Simulation summary

Crystal & Symmetry & Case & Functional & Vacuum work function [eV] \\
\hline
ordered Zr₀.₇₅Ti₀.₂₅N(01-18) slab & R-3m & - & r2SCAN & 2.25 \\
IrNb₆Si(131) slab & Pmna & - & r2SCAN & 3.93 \\
CsIn2SbAs & R-3m & (01-12) surface & r2SCAN+rVV10 & 3.47 \\
Pd6SiSb2 & P-62m & (10-10) surface & r2SCAN & 4.67 \\
GeRh₂(110) slab & Fm-3m & - & r2SCAN & 4.78 \\
AlB₄Nb(0001) slab & P6/mmm & - & PBEsol & 4.83 \\
AgLi₂Mg(331) slab & Fm-3m & - & r2SCAN & 3.29 \\
C₂CrMo(11-20) slab & P-6m2 & NSP calculation & r2SCAN & 4.26 \\
Mo₅Ru(20-21) slab & P-3m1 & - & r2SCAN+rVV10 & 4.03 \\
NPt₂Zr₄(100) slab & Fd-3m & - & r2SCAN & 3.48 \\
ordered Ta₀.₅Nb₀.₅C(10-12) slab & P6₃/mmc & - & r2SCAN & 4.17 \\
Pt2B & P63/mmc & (10-11) surface & r2SCAN & 5.28 \\
Al₂LiNi(110) slab & Fm-3m & NSP calculation & r2SCAN & 3.62 \\
La₂S₂Si₂Sr(10-14) slab & R-3m & - & r2SCAN & 3.07 \\
In₂NaS₃(110) slab & Immm & - & r2SCAN+rVV10 & 3.83 \\
In2AsSe & P4/mmm & (100) surface & r2SCAN & 4.22 \\
YCo2Si2 & I4/mmm & (103) surface, no spin & PBEsol & 4.20 \\
AlBSc₃(110) slab & Pm-3m & - & r2SCAN & 2.86 \\
Li3SnGe2 & Cmcm & (010) surface & r2SCAN+rVV10 & 3.28 \\
Re₂TaTi(0001) slab & R-3m & - & r2SCAN & 4.01 \\
Cu₃Ga₆Y₂Zn₈(10-11) slab & R-3m & - & PBEsol & 4.21 \\
Mo₃Ta(103) slab & Immm & - & r2SCAN & 3.88 \\
Ba3Ag4Ga4 & Immm & (101) surface & r2SCAN & 2.36 \\
As₂BeSi₂Zr₂(111) slab & P-4m2 & - & PBEsol & 4.13 \\